{"compound": "La-doped wurtzite Al0.75Sc0.25N with La on 8.33% of cation sites", "system": "(0001) film, equibiaxial strain -3%, one SQS realization (Al32Sc12La4N48), lowest unconstrained path found for polarization switching in 48 f.u.", "method": "HSE06 on r2SCAN+rVV10 geometries", "computed energy band gap (at the transition state) [eV]": 3.68}
{"compound": "antiparallel bilayer of InSe in AbbA CbbC stacking", "system": "stacking notation starts at the bottom, capitals mark anions", "method": "rev-vdW-DF2", "remark": "not checked against measurements", "computed energy band gap [eV]": 0.92}
{"compound": "m-phase HfO2 (P21/c) with a titanium content of 6.25% of all cations", "system": "ε_xx = ε_yy = -1% referred to the polar phase's (111) plane, this phase's own lowest-energy orientation, one SQS realization, Hf30Ti2O64", "method": "LDA", "remark": "not checked against measurements; the monoclinic phase is strongly distorted", "computed energy band gap (counting any defect levels) [eV]": 3.23}
{"compound": "layered h-Al0.67Sc0.33N (constrained flat) doped with 8.33 cat.% Be and with O on 8.33% of the anion sites", "system": "relaxed lattice parameters and positions (zero stress), one Al28Sc16Be4N44O4 SQS, no configurational averaging", "method": "HSE06 on r2SCAN+rVV10 geometries", "remark": "this method missed its lab check", "computed energy band gap (counting any defect levels) [eV]": 2.80}
{"compound": "Al-substituted rutile TiO2 (8-f.u. supercell, 2 Al_Ti, 1 oxygen vacancy)", "system": "(001) epilayer, +2% biaxial strain, most stable atomic arrangement identified, sp. gr. Cm", "method": "DD-PBE0 on r2SCAN+rVV10 geometries", "remark": "not checked against measurements", "computed energy band gap [eV]": 3.81}
{"compound": "Ti-site-substituted SrTiO3 in the perovskite structure (1 Ge per 4 f.u.)", "system": "P4/m, stress-free", "method": "DD-PBE0 on r2SCAN+rVV10 geometries", "remark": "not checked against measurements", "computed energy band gap [eV]": 3.54}
{"compound": "wurtzite GaN with Sc on 8.33% of the cation sites", "system": "(0001) film at +3% biaxial strain, one quasi-random Ga44Sc4N48 cell, lowest unconstrained path found for polarization reversal in 48 formula units", "method": "HSE06 on r2SCAN+rVV10 geometries", "computed energy band gap (at the transition state) [eV]": 2.82}
{"compound": "m-phase ZrO2 (P21/c) with a germanium content of 6.25% of all cations", "system": "ε_xx = ε_yy = 0% referred to the polar phase's (111) plane, this phase's own lowest-energy orientation, one SQS realization, Zr30Ge2O64", "method": "HSE06 on r2SCAN+rVV10 geometries", "remark": "not checked against measurements; the monoclinic phase is strongly distorted", "computed energy band gap (counting any defect levels) [eV]": 5.61}
{"compound": "Al0.67Sc0.33N in the sodium chloride structure with Zn occupying 6.25% of the cation positions and 2.08% of the N positions left vacant to balance the charge", "system": "relaxed lattice parameters and positions (zero stress), one Al29Sc16Zn3N47 SQS, no configurational averaging", "method": "HSE06 on r2SCAN+rVV10 geometries", "remark": "this method missed its lab check", "computed energy band gap (counting any defect levels) [eV]": 1.83}
{"compound": "rutile TiO2 with 2 Lu for Ti and 1 O vacancy in 8 formula units", "system": "lowest arrangement found, stress-free, space group Imm2", "method": "HSE06 on r2SCAN+rVV10 geometries", "remark": "not checked against measurements; 4f levels left out", "computed energy band gap [eV]": 4.09}
{"compound": "tetragonal P42/nmc phase of ZrO2 with 12.5% of its cations replaced by La, one adjacent cation plane after another along the c axis of the polar phase, and 3.12% of its O atoms removed for charge neutrality", "system": "Zr28La4O62 supercell, cell shape and volume relaxed to zero stress", "method": "HSE", "remark": "not checked against measurements; the tetragonal cell is distorted, and is tetragonal only on average", "computed energy band gap (counting any defect levels) [eV]": 5.43}
{"compound": "w-Al0.67Sc0.33N with 4.17% P on the anion sublattice", "system": "relaxed lattice parameters and positions (zero stress), one Al32Sc16P2N46 SQS, no configurational averaging", "method": "LDA", "remark": "the same calculation in HSE06 missed its lab check", "computed energy band gap (counting any defect levels) [eV]": 2.11}